CdSiPSb [R3m, #160] | RPBE | E_form: 0.24 eV atom⁻¹